Simulation summary

Calculations on β-trisilicon tetranitride [P6_3/m, no. 176] ((0001) in-plane biaxial strain of +0.5%) with DFT-PBEsol yield a harmonic average of the effective mass of holes over crystal directions of 1.030 m₀, an energy relative to the unstrained structure of 0.835 meV/atom and an average of the two in-plane principal stresses (tension taken as positive) of 2.734 GPa.

With DFT-PBE, we obtain for KCaCO3F [P-6m2] (-1% biaxial strain in the (0001) plane) (remark: doubtful) a harmonic average of the effective mass of holes over crystal directions of 1.509 m₀.

Calculations on Se3Cl2 [P21/c] (+2.4% uniaxial strain along [100], other dimensions held) with PBE+D3(BJ) (remark: doubtful) yield a harmonic average of the effective mass of holes over crystal directions of 1.237 m₀.

Calculations on Al4TeSe2S [P3m1, no. 156] with PBE+D3(BJ) yield a harmonic average of the effective mass of holes over crystal directions of 0.310 m₀, a Voigt–Reuss–Hill shear modulus of 18.60 GPa, an aggregate Young's modulus Y (VRH) of 46.24 GPa, a stiffness matrix element C11 of 90.74 GPa and a stiffness matrix element C12 of 24.20 GPa.

Calculations on AlB2N3 [Cm, no. 8] with rev-vdW-DF2 (remark: doubtful) yield a harmonic average of the effective mass of holes over crystal directions of 1.075 m₀.

With DFT (LDA), we obtain for ordered ZnS0.6Se0.4 [R3m, no. 160] a harmonic average of the effective mass of holes over crystal directions of 0.358 m₀.

Calculations on Li4TaBiNb2O12 [R3] (-1.5% uniaxial strain along [0001]) with rev-vdW-DF2 (remark: doubtful) yield a harmonic average of the effective mass of holes over crystal directions of 3.231 m₀.

With GLLB-SC, we obtain for Mo3WS2Se6 [Cm, no. 8] ((100) in-plane biaxial strain of -4.5%) a harmonic average of the effective mass of holes over crystal directions of 0.806 m₀.

With DFT-PBEsol, we obtain for Ag2TaNbO6 [R-3] a harmonic average of the effective mass of holes over crystal directions of 1.676 m₀.

With AM05, we obtain for VAlC2 [R3m, no. 160] a harmonic average of the effective mass of holes over crystal directions of 1.256 m₀.

Calculations on CsTlCl3 (cesium thallium trichloride) [Fm-3m, no. 225] (ε_[111] = +1%, uniaxial) with DFT-r2SCAN yield a harmonic average of the effective mass of holes over crystal directions of 0.615 m₀, an energy relative to the unstrained structure of 0.094 meV/atom and a uniaxial normal stress (compression negative) of 0.082 GPa.

Calculations on ZrTiCa2O6 [P4/mmm, no. 123] (external pressure of 8 GPa) with DFT-r2SCAN (remark: doubtful) yield a harmonic average of the effective mass of holes over crystal directions of 1.287 m₀.

With DFT (LDA), we obtain for TiOF2 [P4/mmm] (at 4.5 GPa) a harmonic average of the effective mass of holes over crystal directions of 0.547 m₀.

Calculations on SnZn2SiO6 [R3, no. 146] with DFT-PBE yield a harmonic average of the effective mass of holes over crystal directions of 2.172 m₀, a Voigt–Reuss–Hill shear modulus of 34.08 GPa, an aggregate Young's modulus Y (VRH) of 93.59 GPa, a stiffness matrix element C11 of 295.6 GPa and a stiffness matrix element C12 of 118.0 GPa.

With DFT-PBE, we obtain for AgLiH2 [R-3m, no. 166] a harmonic average of the effective mass of holes over crystal directions of 0.040 m₀.

With rVV10, we obtain for ordered WS0.25Te1.75 [Pm, no. 6] a harmonic average of the effective mass of holes over crystal directions of 1.561 m₀.